Task: estimate the B2GP-PLYP-D3(BJ)//ωB97X-D3(BJ) result for the gas-phase dissociative electron attachment e⁻ + BI2 → BI⁻ + I (remark: not checked against measurements).
Answer: thermochemical threshold at 0 K 1.66 eV

Q: What does HSE06//r2SCAN+rVV10 give for the reaction OH(surface) + 1/2 Cl2(g) → Cl(surface) + 1/2 O2(g) + 1/2 H2(g) on Cl-substituted hydroxylated β-Ga2O3(010) (8.7 OH/nm² replaced, out of 5.8 terminal and 5.8 bridging OH/nm²) (A = 1.37 nm² per surface cell) (remark: not checked against measurements; a rebuilt layer, which a real surface needn't reach)?
A: The mean reaction energy between zero coverage and this coverage is 1.48 eV.

Q: What does PBEsol give for In4IrCa [Pmma, No. 51] (r2SCAN-relaxed structure, b < c < a)?
A: The ballistic conductance per unit area across the (001) plane is 0.210 ×10¹⁵ S/m², the ballistic conductance per unit area across the (100) plane is 0.215 ×10¹⁵ S/m², the ballistic conductance per unit area across the (010) plane is 0.309 ×10¹⁵ S/m², the ballistic conductance per unit area across the (110) plane is 0.295 ×10¹⁵ S/m², the ballistic conductance per unit area across the (101) plane is 0.223 ×10¹⁵ S/m² and the ballistic conductance per unit area across the (011) plane is 0.296 ×10¹⁵ S/m².

Task: estimate the B2GP-PLYP-D3(BJ)//ωB97X-D3(BJ) result for the gas-phase dissociative ionization e⁻ + dmae → (CH3)2NCH2CH2⁺ (rearranged) + O + 2 e⁻ (parent molecule: 2-dimethylaminoethoxyl radical) (remark: not checked against measurements).
Answer: thermochemical threshold at 0 K 8.45 eV